Computed values

At the r2SCAN meta-GGA level, LiGdCu2Sb2 (P-3m1) (remark: the magnetic order is undecided) shows a maximum on-site magnetic moment of 7.07 μB, a net magnetization of 0.69 T, a modulus of the electron spin polarization P(EF) of 60 % and an energy of the lowest non-ferromagnetic order relative to the ferromagnetic state of 3 meV per magnetic atom. According to r2SCAN meta-GGA, Rb3LuF6 (P21/c) has a density ρ of 4.44 g/cm3, an energy relative to competing phases of -2 meV/atom and an E_coh of 4.73 eV atom⁻¹. At the DFT (PBE) level, KOs2O6 (P4/mmm) shows a magnetization M of 0.00 μB per atom. At the r2SCAN+rVV10 level, KNbCl6 (Cc) shows a ΔEf of -1.76 eV atom⁻¹. According to r2SCAN meta-GGA, tetragonal LaVO4 (I41/amd) has a density ρ of 4.62 g/cm3 and an E_coh of 6.61 eV atom⁻¹. At the DFT (PBE) level, V3O2N (P4/mmm) shows a shear modulus of 167 GPa and a Young's modulus E of 414 GPa. According to HSE06 hybrid DFT, Rb3LaI6 (R3) has a computed E_gap of 4.79 eV. According to r2SCAN+rVV10, MgNi(CN2)2 (Pnnm) has a ΔEf of -0.38 eV atom⁻¹. At the HSE06 hybrid DFT level, BaMgTiO4 (I-4) shows a computed Eg (direct) of 6.08 eV. At the r2SCAN meta-GGA level, Sc2Ni2GeTe (R3m) shows a density ρ of 6.38 g/cm3 and an E_coh of 4.83 eV atom⁻¹. At the r2SCAN meta-GGA level, CsV3O8 (Cm) (no spin) shows a ΔEf of -2.49 eV atom⁻¹. At the r2SCAN meta-GGA level, ScFeC2 (P4/nmm) shows a computed E_gap of 0.00 eV. At the HSEsol level, KAgTe (P4/nmm) shows a mean atomic volume of 29.6 Å^3/atom. According to G₀W₀@r2SCAN, before the exciton, Ba2OsH6 (Fm-3m) has a computed G0W0 band gap without excitonic effects of 3.49 eV. At the HSE06 hybrid DFT level, Cu2HgS2 (Amm2) shows a computed E_gap of 1.53 eV. At the r2SCAN meta-GGA level, CeBC (Cmcm) shows a ΔEf of -0.47 eV atom⁻¹. According to HSEsol, K2SrBr4 (I-42d) has a computed E_gap of 5.39 eV. According to r2SCAN+rVV10, Ba2InO3F (P4/nmm) has a ΔEf of -2.88 eV atom⁻¹. According to r2SCAN+rVV10, CrSiN2 (I-42d) has a magnetization M of 0.00 μB per atom. At the r2SCAN meta-GGA level, K2BaTe2 (P-3m1) shows a mean atomic volume of 44.0 Å^3/atom. According to r2SCAN+U, Cs2KMnF6 (I4/mmm) (remark: the magnetic order is undecided) has a maximum on-site magnetic moment of 3.31 μB, a net magnetization of 0.25 T and an energy of the lowest non-ferromagnetic order relative to the ferromagnetic state of 0.0 meV per magnetic atom. At the r2SCAN meta-GGA level, La2Mn3N4 (P-1) shows a density ρ of 6.20 g/cm3, an energy relative to competing phases of 4 meV/atom and an E_coh of 5.09 eV atom⁻¹. According to r2SCAN+rVV10, wolframite InTaO4 (P2/c) has a magnetization M of 0.00 μB per atom. According to HSE06 with spin-orbit coupling, ThTe2Se (P21/m) has a HSE06 lowest direct band gap minus fundamental band gap, both including spin–orbit coupling of 0.11 eV. At the HSE06 hybrid DFT level, K2Ba4S5 (P-3m1) shows a computed Eg (direct) of 3.53 eV. At the r2SCAN meta-GGA level, Ti7Mo2Al3 (I4/mmm) shows a shear modulus of 59 GPa and a Young's modulus E of 156 GPa. At the r2SCAN meta-GGA level, GdMg5Ag4 (C2/m) shows a mean atomic volume of 20.2 Å^3/atom. According to r2SCAN+U, Mn3GeO5 (P-31m) has a ΔEf of -1.82 eV atom⁻¹. At the r2SCAN meta-GGA level, NaCoGeO4 (P-6) (spin-unpolarized) shows a ΔEf of -1.67 eV atom⁻¹. According to r2SCAN meta-GGA, LiMgIrO4 (Imma) has a mean atomic volume of 11.0 Å^3/atom. In the lab, CoGe (Ni3Sn4 type, C2/m) shows a density of 8.24 g/cm³ (pycnometric). According to r2SCAN meta-GGA, CoGe (Pnma) has a density ρ of 8.37 g/cm3, an energy relative to competing phases of -84 meV/atom and an E_coh of 4.41 eV atom⁻¹. At the r2SCAN+rVV10 level, Pt2SnS6 (P-31m) shows a density ρ of 6.15 g/cm3 and an E_coh of 4.29 eV atom⁻¹.